Calculated properties

Formula, Case, Method, Remark, ΔE_rxn for passivation against H₂ and F₂ molecules at a mid-gap EF of Si (negative exothermic) [eV], Passivation reaction energy (negative if exothermic) from HF (Fermi level at mid-gap of Si) [eV]
regular Si-Si bond with added H and F near the interface of nitrided SiO2 on Si(001), "located in Si, interface 1 at a distance of 1.2 Å", DFT (r2SCAN), one site in one model; not checked against measurements, -3.96, -1.14